When Al,F-codoped t-HfO2 (P42/nmc) with 3.12% Al on the cation sublattice and 1.56% F on the anion sublattice (stress-free, Hf31AlO63F SQS supercell, one configuration) is calculated with r2SCAN (remark: the same calculation in r2SCAN+rVV10 missed its lab check; the tetragonal cell is distorted, and is tetragonal only on average), the energy above the polar orthorhombic phase (Pca2_1) is 52.8 meV per formula unit. When Sn-doped monoclinic ZrO2 (P21/c) with 3.12% of cation sites doped and uncompensated O vacancies on 1.56% of O sites (stress-free, Zr31SnO63 SQS supercell, one configuration) is calculated with PBEsol (remark: not checked against measurements), the energy above the polar orthorhombic phase (Pca2_1) is -39.7 meV per formula unit. When P42/nmc-phase Hf0.5Zr0.5O2 with 12.5% La and 6.25% Si cation substitution, compensated by vacancies on 3.12% of the O sites (stress-free, Hf13Zr13La4Si2O62 SQS supercell, one configuration) is calculated with r2SCAN (remark: the same calculation in r2SCAN+rVV10 missed its lab check; the tetragonal cell is distorted, and is tetragonal only on average), the energy above the polar orthorhombic phase (Pca2_1) is -43.1 meV per formula unit. When Nd-doped m-HfO2 (P21/c), 18.8 cat% Nd, with 4.69% compensating O vacancies (stress-free, Hf26Nd6O61 SQS supercell, one configuration) is calculated with HSE06 on r2SCAN+rVV10 geometries (remark: not checked against measurements; the polar phase is strongly distorted), the energy above the polar orthorhombic phase (Pca2_1) is -13.1 meV per formula unit. When Pb-doped m-HfO2 (P21/c), 3.12 cat% Pb, with 1.56% compensating O vacancies (stress-free, Hf31PbO63 SQS supercell, one configuration) is calculated with HSE06 on r2SCAN+rVV10 geometries (remark: not checked against measurements), the energy above the polar orthorhombic phase (Pca2_1) is -52.1 meV per formula unit. We ran r2SCAN on the monoclinic (P21/c) phase of HfO2 doped with Zr at 25% of cation sites in a planar arrangement filling adjacent cation layers in sequence, perpendicular to the polar phase's c axis (fully relaxed Hf24Zr8O64 supercell) (remark: not checked against measurements) and found that its energy above the polar orthorhombic phase (Pca2_1) is -58.6 meV per formula unit. When monoclinic Hf0.5Zr0.5O2, space group P21/c, with Y on 6.25% and Ta on 6.25% of cation sites (stress-free, Hf14Zr14Y2Ta2O64 SQS supercell, one configuration) is calculated with r2SCAN+rVV10 (remark: not checked against measurements), the energy above the polar orthorhombic phase (Pca2_1) is -32.4 meV per formula unit. When Gd-doped m-Hf0.5Zr0.5O2 (P21/c), 12.5 cat% Gd, with 3.12% compensating O vacancies (stress-free, Hf14Zr14Gd4O62 SQS supercell, one configuration) is calculated with LDA (remark: not checked against measurements), the energy above the polar orthorhombic phase (Pca2_1) is -12.6 meV per formula unit. When co-substituted orthorhombic HfO2 (space group Pbcn, No. 60) with cation-site occupancies of 12.5% Y and 6.25% Ge and 3.12% of the O sublattice unoccupied to balance the charge (stress-free, Hf26Y4Ge2O62 SQS supercell, one configuration) is calculated with PBEsol (remark: not checked against measurements), the energy above the polar orthorhombic phase (Pca2_1) is 103.8 meV per formula unit. We ran r2SCAN+rVV10 on Hf0.75Zr0.25O2, o-phase, Pbca, antipolar (stress-free, Hf24Zr8O64 SQS supercell, one configuration) (remark: not checked against measurements) and found that its energy above the polar orthorhombic phase (Pca2_1) is -18.3 meV per formula unit. When antipolar o-HfO2 (Pbca) doped with 3.12 cat.% Nb and with N on 1.56% of the anion sites (stress-free, Hf31NbO63N SQS supercell, one configuration) is calculated with r2SCAN+rVV10 (remark: not checked against measurements), the energy above the polar orthorhombic phase (Pca2_1) is -18.7 meV per formula unit. We ran r2SCAN on monoclinic HfO2, space group P21/c, with Y on 6.25% and Ta on 6.25% of cation sites (stress-free, Hf28Y2Ta2O64 SQS supercell, one configuration) (remark: not checked against measurements) and found that its energy above the polar orthorhombic phase (Pca2_1) is -53.9 meV per formula unit. We ran r2SCAN+rVV10 on non-polar orthorhombic (Pbcn) HfO2 with Al on 6.25% of the cation sites and compensating vacancies on 1.56% of the O sites, with the dopants filling adjacent cation planes in turn, normal to the polar phase's c axis (fully relaxed Hf30Al2O63 supercell) (remark: not checked against measurements) and found that its energy above the polar orthorhombic phase (Pca2_1) is 53.8 meV per formula unit. We ran r2SCAN on monoclinic (P21/c) HfO2 with Y on 12.5% of the cation sites, Si on 6.25% of the cation sites and compensating vacancies on 3.12% of the O sites (stress-free, one quasi-random Hf26Y4Si2O62 cell) (remark: not checked against measurements; the polar phase is strongly distorted) and found that its energy above the polar orthorhombic phase (Pca2_1) is -20.0 meV per formula unit. We ran HSE06 on r2SCAN+rVV10 geometries on t-ZrO2 (space group P42/nmc) with 6.25% La on cation sites, 1.56% compensating V_O and 1.56% uncompensated V_O, each per O site (stress-free, Zr30La2O62 SQS supercell, one configuration) (remark: the same calculation in r2SCAN+rVV10 missed its lab check) and found that its energy above the polar orthorhombic phase (Pca2_1) is -6.0 meV per formula unit. When centrosymmetric orthorhombic (Pbcn) Hf0.5Zr0.5O2 with Lu dopants on 3.12% and Ta dopants on 3.12% of the metal sites (stress-free, Hf15Zr15LuTaO64 SQS supercell, one configuration) is calculated with r2SCAN (remark: not checked against measurements), the energy above the polar orthorhombic phase (Pca2_1) is 40.4 meV per formula unit.